Computed values

PBEsol+DMFT predicts that a neutral H interstitial in Ti2TaB6 (space group P-31m) (27-atom cell) has a largest long-lived d-shell local moment in the paramagnetic state of 0.078 μ_B and a highest instantaneous on-site magnetic moment of the d electrons of 1.564 μ_B.
vdW-DF gives Ir1 Y8 Zn2 (space group #12) a density of states within about 0.4 eV of the Fermi energy of 0.904 states/eV per atom.
HSE12 predicts that a sheet of Nb2Mo2O11 (space group R-3m) (1 layer) has an ionization energy of 10.15 eV.
HSE06 predicts that a V_C (q = 0) center (3-fold site) in C4 Cu1 K3 N4 (space group #161) (48-atom cell, from the pure elements) (remark: doubtful: it includes the strain energy of another functional's geometry) has an energy of formation of 3.40 eV.
r2SCAN+D3(BJ)-ATM gives an ultrathin sheet of F8 Mg1 Sb2 an ionization energy of 7.16 eV.
HISS gives the (10-11) μ-Ta7Ni6 surface (12.5 Å film) (remark: doubtful: it includes the strain energy of another functional's geometry) a surface formation energy of 3.13 J m-2.
OFR2 predicts that Ga substituting for Au in CrPt6Au (space group P4/mmm) (1 in 4) (remark: doubtful) has a net spin magnetic moment per cell of 9.759 μ_B.
HISS predicts that an Al_Ag (q = 0) center in Ag1 Al1 Au4 Zn2 (space group #166) (32-atom cell) has a density of states within about 0.4 eV of the Fermi energy of 0.203 states/eV per atom.
PBEsol predicts that Ca2MgCo2 (space group C2/m) has a net spin moment of 0.28 μB/atom.
HSE06 predicts that a film with its surfaces parallel to the (001) planes of Co3 Fe4 (about 10 Å thick ({100} on the underlying cubic axes), with Mn for the outermost Fe) has a computed bandgap of 0.00 eV.
r2SCAN predicts that the (001) Ge1 Ti2 surface (space group #139) (7.1 Å film) has a WF of 3.51 eV.
PET-MAD-S 1.6 (machine-learned potential) gives a Ba_Sr center (next to 4 Sn and 12 Zn) in Sn3 Sr2 Zn5 (space group #35) (1 in 6) a ΔE_sub of -0.08 eV.